gaseous SiFBrI2 (name: bromofluorodiiodosilane) was studied in r2SCAN-D4//ωB97X-D3(BJ) (remark: not checked against measurements), where its vertical electron affinity equals 0.39 eV, its adiabatic electron affinity equals 1.69 eV and its anion vertical detachment energy equals 2.77 eV.
gaseous GeMe2I (name: iododimethylgermanium) was studied in PBE0-D3(BJ)//ωB97X-D3(BJ) (remark: not checked against measurements; probably a little low, as the bonds to iodine come out too short), where its vertical electron affinity equals 1.27 eV and its anion vertical detachment energy equals 2.64 eV.
Within ωB97M-V//ωB97X-D3(BJ), gaseous Mo(CO)2(CNMe) (name: dicarbonyl(methyl isocyanide)molybdenum) (remark: not checked against measurements) is found to have a vertical electron affinity of 0.59 eV, an adiabatic electron affinity of 0.78 eV and an anion vertical detachment energy of 0.94 eV.
Within CCSD(T)//ωB97X-D3(BJ), gaseous ZrO (name: zirconium monoxide) (remark: not checked against measurements; a ground state's spin is unsure) is found to have a vertical electron affinity of 1.12 eV and an adiabatic electron affinity of 1.20 eV.
gaseous NiS (name: nickel monosulfide) was studied in CCSD(T)//ωB97X-D3(BJ) (remark: not checked against measurements; spin-contaminated; not a one-electron transition, so may not be a spectrum's first strong band), where its vertical electron affinity equals 1.68 eV.
Within PBE0-D3(BJ)//ωB97X-D3(BJ), gaseous SnMeI3 (name: triiodo(methyl)tin) (remark: not checked against measurements; probably a little low, as the bonds to iodine come out too short) is found to have a vertical electron affinity of 1.02 eV and an anion vertical detachment energy of 2.85 eV.
gaseous GaCl2I (name: dichloroiodogallium) was studied in B2GP-PLYP-D3(BJ)//ωB97X-D3(BJ) (remark: not checked against measurements; probably a little low, as the bonds to iodine come out too short), where its vertical electron affinity equals 0.60 eV and its anion vertical detachment energy equals 3.06 eV.
gaseous SnOI2 (name: diiodooxotin) was studied in ωB97M-V//ωB97X-D3(BJ) (remark: not checked against measurements; probably a little low, as the bonds to iodine come out too short), where its vertical electron affinity equals 1.76 eV.
gaseous AlBr (name: aluminium monobromide) was studied in ωB97M-V//ωB97X-D3(BJ) (remark: not checked against measurements), where its vertical electron affinity equals 0.02 eV, its adiabatic electron affinity equals 0.14 eV and its anion vertical detachment energy equals 0.22 eV.
Within CCSD(T)//ωB97X-D3(BJ), gaseous SiOClBr (name: bromochlorooxosilicon) (remark: not checked against measurements) is found to have a vertical electron affinity of 0.46 eV, an adiabatic electron affinity of 1.87 eV and an anion vertical detachment energy of 3.06 eV.
Within ωB97M-V//ωB97X-D3(BJ), gaseous SiClBr (name: bromochlorosilylene) (remark: not checked against measurements) is found to have a vertical electron affinity of 0.93 eV, an adiabatic electron affinity of 1.22 eV and an anion vertical detachment energy of 1.42 eV.
Within B2GP-PLYP-D3(BJ)//ωB97X-D3(BJ), gaseous CoO(OH) (name: hydroxooxocobalt) (remark: not checked against measurements) is found to have a vertical electron affinity of 2.10 eV, an adiabatic electron affinity of 2.14 eV and an anion vertical detachment energy of 2.94 eV.
Within PBE0-D3(BJ)//ωB97X-D3(BJ), gaseous BH (name: boron monohydride) (remark: not checked against measurements) is found to have a vertical electron affinity of 0.37 eV.
gaseous Mo(cod) (name: (1,5-cyclooctadiene)molybdenum) was studied in ωB97M-V//ωB97X-D3(BJ) (remark: not checked against measurements; spin-contaminated), where its vertical electron affinity equals 0.44 eV.
Within ωB97M-V//ωB97X-D3(BJ), gaseous MnI(CO)3 (name: tricarbonyliodomanganese) (remark: not checked against measurements; a ground state's spin is unsure; probably a little low, as the bonds to iodine come out too short) is found to have a vertical electron affinity of 1.80 eV.
gaseous Re(O)Me (name: methyloxorhenium) was studied in PBE0-D3(BJ)//ωB97X-D3(BJ) (remark: not checked against measurements), where its vertical electron affinity equals 1.06 eV.
gaseous HfCp(NMe2) (name: (cyclopentadienyl)(dimethylamido)hafnium) was studied in B2GP-PLYP-D3(BJ)//ωB97X-D3(BJ) (remark: not checked against measurements; spin-contaminated), where its vertical electron affinity equals 0.24 eV, its adiabatic electron affinity equals 0.33 eV and its anion vertical detachment energy equals 0.35 eV.
Within B2GP-PLYP-D3(BJ)//ωB97X-D3(BJ), gaseous NiOI (name: iodooxonickel) (remark: not checked against measurements; probably a little low, as the bonds to iodine come out too short) is found to have a vertical electron affinity of 3.75 eV and an anion vertical detachment energy of 3.79 eV.
Within CCSD(T)//ωB97X-D3(BJ), gaseous Ta(NEt2) (name: (diethylamido)tantalum) (remark: not checked against measurements) is found to have a vertical electron affinity of 0.20 eV, an adiabatic electron affinity of 0.29 eV and an anion vertical detachment energy of 0.35 eV.
gaseous NiCp (name: (cyclopentadienyl)nickel) was studied in r2SCAN-D4//ωB97X-D3(BJ) (remark: not checked against measurements), where its vertical electron affinity equals 0.89 eV.
gaseous HfH2F (name: fluorodihydridohafnium) was studied in CCSD(T)//ωB97X-D3(BJ) (remark: not checked against measurements; a structure keeps a stray imaginary mode; spin-contaminated), where its vertical electron affinity equals 0.70 eV and its adiabatic electron affinity equals 0.75 eV.
gaseous Ni(EtCp)(OH) (name: (ethylcyclopentadienyl)(hydroxo)nickel) was studied in ωB97M-V//ωB97X-D3(BJ) (remark: not checked against measurements; the double hybrid and the other functionals disagree), where its vertical electron affinity equals 0.65 eV, its adiabatic electron affinity equals 1.04 eV and its anion vertical detachment energy equals 1.67 eV.
Within PBE0-D3(BJ)//ωB97X-D3(BJ), gaseous IrH (name: iridium monohydride) (remark: not checked against measurements; includes a large, rough spin-orbit shift) is found to have a vertical electron affinity of 1.18 eV, an adiabatic electron affinity of 1.19 eV and an anion vertical detachment energy of 1.18 eV.
Within ωB97M-V//ωB97X-D3(BJ), gaseous MoH2Cl3 (name: trichlorodihydridomolybdenum) (remark: not checked against measurements; spin-contaminated) is found to have a vertical electron affinity of 2.04 eV.